Computed values

an isolated pair of neutral Lu and Hg atoms, lowest electronic state found, relative to the separate atoms
functional: scalar-relativistic Hartree-Fock
remark: not checked against measurements
interaction energy at a separation of 1 Å: 309.0 eV
interaction energy at a separation of 1.1 Å: 195.5 eV
interaction energy at a separation of 1.2 Å: 126.7 eV
interaction energy at a separation of 1.3 Å: 83.83 eV
interaction energy at a separation of 1.4 Å: 56.41 eV
interaction energy at a separation of 1.5 Å: 38.54 eV

Os–Tl pair (neutral atoms, isolated), lowest electronic state found, relative to the separate atoms
functional: scalar-relativistic PBE0
remark: not checked against measurements
interaction energy at a separation of 1 Å: 351.2 eV
interaction energy at a separation of 1.1 Å: 223.9 eV

an isolated pair of neutral Lu and Ta atoms, lowest electronic state found, relative to the separate atoms
functional: scalar-relativistic r²SCAN
remark: not checked against measurements; lacks spin-orbit coupling, which matters here
interaction energy at a separation of 1.8 Å: 3.560 eV
interaction energy at a separation of 2 Å: -0.052 eV
interaction energy at a separation of 2.2 Å: -1.326 eV